DFT results

* C8H21Cl2NOPdS2 [P-1]: r²SCAN+rVV10 mean Bader charge (N) -1.05 e, mean Bader charge (H) 0.13 e, mean Bader charge (Pd) 0.52 e, mean Bader charge (C) 0.01 e, mean Bader charge (O) -1.23 e, mean Bader charge (S) 0.09 e
* CdNa2Ge2Se6 [Cc]: r²SCAN+rVV10 mean Bader charge (Na) 0.87 e, mean Bader charge (Cd) 0.79 e, mean Bader charge (Ge) 1.04 e, mean Bader charge (Se) -0.77 e
* Hf2CSb [R-3m]: r2SCAN meta-GGA mean Bader charge (Hf) 1.69 e, mean Bader charge (C) -2.30 e, mean Bader charge (Sb) -1.09 e
* Ag2YCl5 [C2/c]: r²SCAN+rVV10 mean Bader charge (Ag) 0.63 e, mean Bader charge (Y) 2.19 e, mean Bader charge (Cl) -0.69 e
* CrLi5Br2Cl6 [Cmmm]: r²SCAN+U mean Bader charge (Li) 0.91 e, mean Bader charge (Cr) 1.61 e, mean Bader charge (Br) -0.69 e, mean Bader charge (Cl) -0.80 e
* CuTlK2Cl4 [Cmcm]: r²SCAN+rVV10 mean Bader charge (K) 0.84 e, mean Bader charge (Tl) 0.76 e, mean Bader charge (Cu) 0.61 e, mean Bader charge (Cl) -0.76 e
* DyMoO4Cl [C2/m]: r2SCAN meta-GGA mean Bader charge (Dy) 2.27 e, mean Bader charge (Mo) 2.77 e, mean Bader charge (O) -1.08 e, mean Bader charge (Cl) -0.74 e
* Ba2MnTaS6 [Fm-3m]: r2SCAN meta-GGA mean Bader charge (Ba) 1.55 e, mean Bader charge (Mn) 1.36 e, mean Bader charge (Ta) 2.20 e, mean Bader charge (S) -1.11 e
* MnNp2N3 [Immm]: r2SCAN meta-GGA mean Bader charge (Mn) 0.98 e, mean Bader charge (Np) 1.93 e, mean Bader charge (N) -1.61 e
* AuCs3HF [P21/m]: r²SCAN+rVV10 mean Bader charge (Cs) 0.81 e, mean Bader charge (Au) -0.78 e, mean Bader charge (H) -0.76 e, mean Bader charge (F) -0.88 e
* IrV2Te6 [C2/m]: r2SCAN meta-GGA mean Bader charge (Ir) -0.31 e, mean Bader charge (V) 1.10 e, mean Bader charge (Te) -0.32 e
* C5H9N3O2 [P21/c]: r²SCAN+rVV10 mean Bader charge (C) 0.98 e, mean Bader charge (H) 0.07 e, mean Bader charge (O) -1.25 e, mean Bader charge (N) -1.01 e
* Heusler Ni2MnSb [Fm-3m]: r2SCAN meta-GGA mean Bader charge (Ni) -0.33 e, mean Bader charge (Mn) 0.73 e, mean Bader charge (Sb) -0.07 e
* RhCo2La4 [I-42d]: r2SCAN meta-GGA mean Bader charge (La) 1.07 e, mean Bader charge (Co) -1.35 e, mean Bader charge (Rh) -1.57 e
* TlK3Cl6 [P21/c]: r²SCAN+rVV10 mean Bader charge (K) 0.86 e, mean Bader charge (Tl) 1.42 e, mean Bader charge (Cl) -0.67 e
* NiY6Br10 [P-1]: r²SCAN+rVV10 mean Bader charge (Y) 1.77 e, mean Bader charge (Ni) -2.98 e, mean Bader charge (Br) -0.76 e
* AgHgPO4 [Fdd2]: r2SCAN meta-GGA mean Bader charge (Ag) 0.73 e, mean Bader charge (Hg) 1.18 e, mean Bader charge (P) 3.85 e, mean Bader charge (O) -1.44 e
* VCr2AlS6 [R3]: r2SCAN meta-GGA mean Bader charge (Al) 2.37 e, mean Bader charge (Cr) 1.41 e, mean Bader charge (V) 1.56 e, mean Bader charge (S) -1.12 e
* C14H12MnN2O4S [P-1]: r²SCAN+rVV10 mean Bader charge (N) -1.34 e, mean Bader charge (H) 0.08 e, mean Bader charge (Mn) 1.57 e, mean Bader charge (C) 0.38 e, mean Bader charge (O) -1.29 e, mean Bader charge (S) 0.02 e
* Ca3Li2N6 [Pmma]: r2SCAN meta-GGA mean Bader charge (Li) 0.88 e, mean Bader charge (Ca) 1.39 e, mean Bader charge (N) -0.93 e
* InCo4BaO7 [P1]: r²SCAN+U mean Bader charge (Ba) 1.61 e, mean Bader charge (Co) 1.36 e, mean Bader charge (In) 1.98 e, mean Bader charge (O) -1.29 e
* CdLaCsO3 [P21/m]: r2SCAN meta-GGA mean Bader charge (Cs) 0.82 e, mean Bader charge (La) 2.08 e, mean Bader charge (Cd) 1.10 e, mean Bader charge (O) -1.33 e
* C15 Laves phase Pd2Ba [Fd-3m]: r2SCAN meta-GGA mean Bader charge (Ba) 1.16 e, mean Bader charge (Pd) -0.58 e
* RhCa2O4 [Cmmm]: r2SCAN meta-GGA mean Bader charge (Ca) 1.57 e, mean Bader charge (Rh) 1.50 e, mean Bader charge (O) -1.16 e